Simulation summary

IrGe$_{4}$ in P3$_{1}$21, no. 152, point defect Mo$_{Ir}$, 1/6 substitution by r2SCAN → density of states within about 0.4 eV of the Fermi level 0.306 states/eV per atom
Rh2NiInC in P4/mmm, neutral In vacancy, 30-atom cell by r²SCAN+rVV10 → density of states within about 0.4 eV of the Fermi level 0.449 states/eV per atom
Mg2Rh2Si in P4/mbm by PBEsol → density of states within about 0.4 eV of the Fermi level 0.405 states/eV per atom
ScHfCo$_{4}$ in F$\bar{4}$3m, no. 216 by PBEsol → density of states within about 0.4 eV of the Fermi level 1.268 states/eV per atom
SrPtAu$_{11}$ in P$\bar{1}$, no. 2, point defect Pd$_{Au}$ (next to 11 Au, 1 Pt and 1 Sr), 1/22 substitution by MS-B86bl → density of states within about 0.4 eV of the Fermi level 0.314 states/eV per atom
TaV$_{3}$Te$_{8}$ in P$\bar{6}$m2, no. 187, point defect Vac$_{Te}^{×}$ (site 2 of 4), cell size N$_{atoms}$ = 36 by LDA → density of states within about 0.4 eV of the Fermi level 0.619 states/eV per atom, spin polarisation near the Fermi level -14.66 %, net spin moment of the cell 7.601 μB, largest spin moment on one atom 1.067 μB
Ti8GaC4 in C2/m, Mn substituting for Ti (site 2 of 2), 1 in 16 by r2SCAN → density of states within about 0.4 eV of the Fermi level 0.577 states/eV per atom
W9NiSi6 in C2 by HSE06 → density of states within about 0.4 eV of the Fermi level 0.334 states/eV per atom
LaMnAl3 in R-3m, Co substituting for Mn, 1 in 7 by HSE06 → density of states within about 0.4 eV of the Fermi level 0.250 states/eV per atom
monoclinic BaBiO$_{3}$ in C2/m, no. 12, point defect Ti$_{Bi}$ (site 2 of 2), 1/6 substitution by PBEsol → density of states within about 0.4 eV of the Fermi level 0.129 states/eV per atom
V$_{4}$MnAl in P4/mmm, no. 123, point defect Ti$_{V}$ (next to 4 Al, 1 Mn and 9 V), 1/16 substitution by r²SCAN+SOC → density of states within about 0.4 eV of the Fermi level 0.999 states/eV per atom
Y$_{3}$CoTe in P2$_{1}$/m, no. 11 by HSE06 → density of states within about 0.4 eV of the Fermi level 0.539 states/eV per atom
AgCu$_{2}$Zn$_{3}$ in P4/mmm, no. 123 by LDA → density of states within about 0.4 eV of the Fermi level 0.230 states/eV per atom
HfZrAl$_{4}$ in F$\bar{4}$3m, no. 216, point defect V$_{Hf}^{×}$, cell size N$_{atoms}$ = 24 by HISS → density of states within about 0.4 eV of the Fermi level 0.317 states/eV per atom
LaPt3Sb in I4mm by rev-vdW-DF2 → density of states within about 0.4 eV of the Fermi level 0.519 states/eV per atom
Ni$_{6}$Zn$_{2}$C in P4/mmm, no. 123, point defect O$_{i}^{×}$, cell size N$_{atoms}$ = 36 by PBEsol (remark: doubtful: the average over energy may be far from the value at the Fermi level itself, and can even change the other way) → density of states within about 0.4 eV of the Fermi level 0.585 states/eV per atom